Simulation summary

r2SCAN+rVV10 gives Y₂ZrGeSe₆ in P2₁/m, No. 11 a density of 5.32 g/cm³, an energy above competing phases of 57 meV/atom and a cohesive energy of 5.05 eV/atom.

DFT (r2SCAN) predicts that NaBaAlWO₆ in P4₂/mmc, No. 131 has a density of 6.67 g/cm³, an energy above competing phases of 90 meV/atom and a cohesive energy of 5.93 eV/atom.

DFT (r2SCAN) predicts that Lu6MnCo9Si2 in P-3m1 has a density of 10.56 g/cm³, an energy above competing phases of 41 meV/atom, a cohesive energy of 4.84 eV/atom and a states at Fermi level of 0.45 per eV per atom.

DFT (r2SCAN) gives Nb3C3Sb in P4/mmm a density of 7.09 g/cm³, an energy above competing phases of 177 meV/atom, a cohesive energy of 6.76 eV/atom and a states at Fermi level of 0.37 per eV per atom.

r2SCAN+rVV10 predicts that GaCrMoTe4 in Cm has a density of 6.65 g/cm³, an energy above competing phases of 73 meV/atom, a cohesive energy of 3.57 eV/atom and a states at Fermi level of 0.26 per eV per atom.

DFT (r2SCAN) predicts that Sc₃MgSi in Cmce, No. 64 has a density of 2.79 g/cm³, an energy above competing phases of 112 meV/atom, a cohesive energy of 4.03 eV/atom and a states at Fermi level of 0.69 per eV per atom.

r2SCAN+rVV10 predicts that W₆Fe₇ μ phase has a density of 14.56 g/cm³, a cohesive energy of 6.41 eV/atom and a states at Fermi level of 0.87 per eV per atom.

DFT (r2SCAN) gives ZnWSiN4 in Pna21 a density of 6.12 g/cm³, an energy above competing phases of 138 meV/atom and a cohesive energy of 5.37 eV/atom.

DFT (r2SCAN) gives Sc₂WO₅ in P2₁/c, No. 14 a density of 6.45 g/cm³, an energy above competing phases of 60 meV/atom, a cohesive energy of 6.93 eV/atom and a states at Fermi level of 0.05 per eV per atom.

DFT (r2SCAN) gives HfPdGe in Pnma, No. 62 a density of 11.81 g/cm³, an energy above competing phases of -127 meV/atom, a cohesive energy of 5.64 eV/atom and a states at Fermi level of 0.05 per eV per atom.

DFT (r2SCAN) predicts that ScTi₃Pd₁₂ in Im-3m, No. 229 has a density of 10.17 g/cm³, a cohesive energy of 4.93 eV/atom and a states at Fermi level of 0.106 per eV per atom.

DFT (r2SCAN) gives Sr₃Ni₂H₉ in P-3m1, No. 164 a density of 4.27 g/cm³, an energy above competing phases of 9 meV/atom, a cohesive energy of 3.06 eV/atom and a states at Fermi level of 0.09 per eV per atom.